formula, symmetry, case, theory, remark, result
W2TiZrN2, Amm2, "(010)-oriented surface, 10.6 Å thick film", DFT (r2SCAN), doubtful: it includes the strain energy of another functional's geometry, surface energy 2.4 J/m²
MoPBr, P63mc, "2D form, 1 layer thick", MACE-MPA-0 (machine-learned potential), doubtful: it includes the strain energy of another functional's geometry, formation energy -0.1 eV per atom